At the EAM (force field) level, W<sub>4</sub>Ni (Fmmm) shows a volume of 15.2 A^3/atom.
At the GGA-PBEsol level, a (1 1 1)-oriented cuprite Cu<sub>2</sub>O surface (d<sub>slab</sub> = 7.4 Å) shows an average nearest-neighbour interatomic distance of 1.841 Å, a film thickness (nucleus to nucleus) of 6.209 Å and a minimum nearest-neighbour distance of 1.825 Å.